Simulation summary

[r²SCAN] C on O's site in a stack of orthorhombic Hf0.5Zr0.5O2 between W(001) electrodes with 6.0 more O per nm², in the electrode's outer plane at interface 1, at a site bonded to 1 W + 2 Zr, 7.5×10¹³ per cm² (remark: one site in one model; the defect moves or rebonds away from this site): length of the C atom's shortest bond, to W = 1.92 Å, Bader charge of the C atom = -1.45 e